DFT results

Calculations on Sr4Ta2O9 in P21/c, monoclinic with r2SCAN meta-GGA yield a ρ_calc of 6.60 g/cm^3, an energy above the convex hull of competing phases of -7 meV atom⁻¹ and a cohesion energy of 6.52 eV/atom.
Calculations on Ta4W4CuCd in C2/m with r2SCAN meta-GGA yield a ρ_calc of 16.26 g/cm^3, a cohesion energy of 6.88 eV/atom and a total density of states (TDOS) at E_F of 0.603 per eV per atom.
With r2SCAN meta-GGA, we obtain for Sm5Ag8In3 in Pm-3m, cubic a ρ_calc of 8.96 g/cm^3, an energy above the convex hull of competing phases of 92 meV atom⁻¹ and a total density of states (TDOS) at E_F of 0.73 per eV per atom.
With r2SCAN meta-GGA, we obtain for Ni3Ru2Al6 in Immm a ρ_calc of 6.21 g/cm^3, an energy above the convex hull of competing phases of 38 meV atom⁻¹, a cohesion energy of 5.07 eV/atom and a total density of states (TDOS) at E_F of 0.30 per eV per atom.